Computed values

| Formula | Case | Method | Remark | Br 3d5/2 XPS chemical shift referenced to the Br atom bonded to H in the free HBr molecule [eV] |
|---|---|---|---|---|
| (100)-oriented Si$_{0.5}$Ge$_{0.5}$ with a bare surface (tilted dimers, p(2×2) superstructure) | Br atom (bonded to Si of the surface) of reacted HBr (split into Br (on Si) and H (on Ge)), coverage 0.82 per nm² | HSE06 ΔSCF on r2SCAN+rVV10 geometries | not checked against measurements; one random arrangement of the alloy; other products may be lower | -3.37 |